Computed values

PBEsol run on barium peroxide (BaO₂) in Cmce, neutral vacant Ba site (site 1 of 2), 24-site supercell finished: total spin moment ms of the cell = 2 μ_B, largest local magnetic moment (spin contribution) = 0.194 μ_B